At the rev-vdW-DF2 level, an ordered monolayer of the carboxylic acid C12H24O3 (R-COOH → RCOO* + ½ H2, R = 11-hydroxyundecyl) on clean Co(0001) (packing density 3.81 molecules/nm², 1 per supercell) (remark: not checked against measurements; uncertain by about 0.2 μB) shows a change in the ferromagnetic slab's spin moment on coating of -0.1 μB per molecule.
According to BEEF-vdW on rev-vdW-DF2 geometries, an ordered monolayer of the thiol C10H5F17S (R-SH → RS* + ½ H2, R = 1H,1H,2H,2H-perfluorodecyl) on clean Ni(111) (packing density 3.21 molecules/nm², 1 per supercell) (remark: not checked against measurements; uncertain by about 0.2 μB) has a change in the ferromagnetic slab's spin moment on coating of -0.5 μB per molecule.